First-principles data

* WMoO6 (space group Pmn21), sheet, 1 layer: LDA (remark: doubtful) electron affinity 7.0 eV
* alpha-quartz SiO2 (space group P3221), (0001) surface, 9.1 Å film: PBEsol electron affinity 4.7 eV; vs expt.: SiO2 (phase not stated): electron affinity = 0.9 eV
* GeSi5 (space group P3m1, trigonal), (11-20) face, 7.8-Å-thick slab passivated with hydrogen: PW91 electron affinity 3.5 eV
* LiBiO3 (space group R-3c, rhombohedral), (11-20) face, film thickness 5.5 Å: PBEsol electron affinity 6.8 eV
* 4H-SnS2, two-dimensional structure, 4 layers thick: r2SCAN+rVV10 electron affinity 5.4 eV; vs expt.: SnS2 (P-3m1): electron affinity = 4.16 eV (single crystal, 300 K, slight surface contamination, possible band bending, XPS and IPES)
* GeSb2Se4 (space group R3m), sheet, 1 layer: HSE06 (remark: doubtful) electron affinity 4.7 eV
* SiSSe (space group P3m1), sheet, 3 layers: PBE+D3(BJ) (remark: doubtful) electron affinity 5.7 eV
* BeO (space group P4_2/mnm, tetragonal), (001) face, film thickness 12.1 Å: HSEsol electron affinity 1.3 eV; vs expt.: BeO (P63mc): electron affinity = 1.5 eV
* ordered Al0.5Ga0.5P (space group P3m1, trigonal), (11-20) face, film thickness 3.9 Å: LDA electron affinity 4.1 eV
* K3Cl2Br (space group Immm), (001) surface, 20.7 Å film: PBE electron affinity 1.4 eV
* InN, (11-20)-oriented film, roughly 7 angstroms thick: SCAN electron affinity 4.9 eV
* InGaTe2 (space group R-3m), (11-20) surface, 4.3 Å film: vdW-DF-cx electron affinity 4.7 eV